{"compound": "cubic Mn3SnC", "space_group": "Pm-3m, cubic", "method": "r²SCAN", "crystal density [g cm⁻³]": 7.17, "energy relative to competing phases [meV per atom]": -27, "atomization energy per atom [eV per atom]": 4.21, "N(EF) [per eV per atom]": 0.77}
{"compound": "orthorhombic Dy2Co2Sn", "space_group": "Immm, orthorhombic", "method": "r²SCAN", "crystal density [g cm⁻³]": 9.39, "energy relative to competing phases [meV per atom]": 118, "N(EF) [per eV per atom]": 0.63}
{"compound": "TaCoGe", "space_group": "F-43m", "method": "r²SCAN", "crystal density [g cm⁻³]": 11.45, "energy relative to competing phases [meV per atom]": -206, "atomization energy per atom [eV per atom]": 5.96}
{"compound": "chalcopyrite copper aluminum sulfide", "method": "r²SCAN+rVV10", "crystal density [g cm⁻³]": 3.54, "energy relative to competing phases [meV per atom]": -54, "atomization energy per atom [eV per atom]": 4.47, "observed": "density 3.45 g/cm³"}
{"compound": "hexagonal Ti2CBi", "space_group": "P6_3/mmc, hexagonal", "method": "r²SCAN+rVV10", "crystal density [g cm⁻³]": 8.35, "energy relative to competing phases [meV per atom]": 47, "atomization energy per atom [eV per atom]": 5.65, "N(EF) [per eV per atom]": 0.73}
{"compound": "FeGa2", "space_group": "P4/mmm", "method": "r²SCAN", "crystal density [g cm⁻³]": 6.94, "energy relative to competing phases [meV per atom]": -28, "atomization energy per atom [eV per atom]": 3.58, "N(EF) [per eV per atom]": 0.12}
{"compound": "Ba3AsCl3", "space_group": "Pm-3m", "method": "r²SCAN+rVV10", "crystal density [g cm⁻³]": 3.73, "energy relative to competing phases [meV per atom]": 66, "atomization energy per atom [eV per atom]": 4.35}
{"compound": "trigonal Sm18Si4As17", "space_group": "P3m1, trigonal", "method": "r²SCAN", "crystal density [g cm⁻³]": 6.84, "energy relative to competing phases [meV per atom]": 26, "N(EF) [per eV per atom]": 0.11}
{"compound": "triclinic Zn6Sn5SiSb3As9", "space_group": "P1, triclinic", "system": "NSP calculation", "method": "r²SCAN+rVV10", "crystal density [g cm⁻³]": 5.51, "atomization energy per atom [eV per atom]": 3.01}
{"compound": "triclinic LaV15F48", "space_group": "P-1, triclinic", "method": "r²SCAN+U", "crystal density [g cm⁻³]": 3.65, "energy relative to competing phases [meV per atom]": 22}
{"compound": "tetragonal Li2Mg5Ti3O5N3F2", "space_group": "P4mm, tetragonal", "method": "r²SCAN+rVV10", "crystal density [g cm⁻³]": 4.00, "energy relative to competing phases [meV per atom]": 38, "atomization energy per atom [eV per atom]": 5.60, "N(EF) [per eV per atom]": 0.12}
{"compound": "triclinic LiGdHg4Cd6Te6Se6", "space_group": "P1, triclinic", "method": "r²SCAN+rVV10", "crystal density [g cm⁻³]": 6.32, "energy relative to competing phases [meV per atom]": 115, "atomization energy per atom [eV per atom]": 2.59}
{"compound": "rhombohedral KGdO2", "space_group": "R-3m, rhombohedral", "method": "r²SCAN", "crystal density [g cm⁻³]": 5.70, "energy relative to competing phases [meV per atom]": -153, "atomization energy per atom [eV per atom]": 5.56, "observed": "density 5.73 g/cm³ (α-NaFeO2 type, X-ray density)"}
{"compound": "ReRhIr2", "space_group": "Cmcm", "method": "r²SCAN", "crystal density [g cm⁻³]": 19.83, "energy relative to competing phases [meV per atom]": 55, "atomization energy per atom [eV per atom]": 6.89, "N(EF) [per eV per atom]": 0.87}
{"compound": "trigonal ordered Ge0.25Si0.75O2", "space_group": "P3_221, trigonal", "method": "r²SCAN", "crystal density [g cm⁻³]": 3.07, "energy relative to competing phases [meV per atom]": 22, "atomization energy per atom [eV per atom]": 6.08}
{"compound": "tetragonal SrPd2As2", "space_group": "I4/mmm, tetragonal", "method": "GGA-PBEsol", "crystal density [g cm⁻³]": 7.72, "energy relative to competing phases [meV per atom]": 5, "N(EF) [per eV per atom]": 0.37}